According to HSE, the tantalum–yttrium complex (TaHf–YHf) in ferroelectric orthorhombic hafnium dioxide (ground-state structure at each charge state q) (remark: not checked against measurements) has a change in formation energy at a hydrostatic volume change of -1.5% (charge 0) of 72 meV, a change in formation energy at a hydrostatic volume change of +1.5% (charge 0) of -77 meV, a change in formation energy at -2% biaxial strain in the (001) plane (charge 0) of 120 meV, a change in formation energy at +2% biaxial strain in the (001) plane (charge 0) of -158 meV, a change in formation energy at -1% strain under uniaxial stress along [100] (charge 0) of 22 meV and a change in formation energy at +1% strain under uniaxial stress along [100] (charge 0) of -26 meV.

At the r²SCAN+rVV10 level, a gain peak (mostly the symmetric C-H stretch of CH3 bonded to O) in the infrared difference spectrum (after less before, reacting groups only, field normal to the surface, 20 cm-1 line width) of the step N-H* + SiPh(OMe)3 → N-SiPh(OMe)2* + MeOH on β-Si$_{3}$N$_{4}$(0001) (NH$_{2}$: 6.0 nm⁻², NH: 6.0 nm⁻²) (1.5 nm² per periodic cell) (remark: such values missed their lab check in r2SCAN+rVV10; the product may have lower forms) shows a harmonic wavenumber of 2987 cm-1.

According to GGA-PBEsol, the band of the O-H stretch of OH bonded to three Ti (one mode per cell) at the reacting site before the step O-H* + SiMe3(NMe2) → O-SiMe3* + HNMe2 on TiN(111):O (full layer at next-N sites) with H on 1 in 3 O (0.9 nm² per periodic cell) (remark: not checked against measurements; an idealized termination) has an infrared intensity (per cell, field normal to the surface) of 42 km/mol.

According to r²SCAN+rVV10, the band of the bend of CH bonded to two C and Hf (mixed with the C-C stretch of CH bonded to two C and Hf; the 4th highest in wavenumber of 6 such; 2 modes per cell) at the reacting site after the step O-H* + (O)2Hf(C5H5)(NMe2)* → (O)3Hf(C5H5)* + HNMe2 (earlier: HfCp(NMe2)3 binds at O-H and loses NMe2 as HNMe2, then the grafted group loses NMe2 as HNMe2 to another O-H) on amorphous SiO$_{2}$ with 4.1 OH/nm² (1.5 nm² per periodic cell) (remark: such values missed their lab check in r2SCAN+rVV10; one small patch, and a learned potential made the glass; the product may have lower forms) has a harmonic wavenumber of the band's lowest mode of 1031 cm-1 and a harmonic wavenumber of the band's highest mode of 1037 cm-1.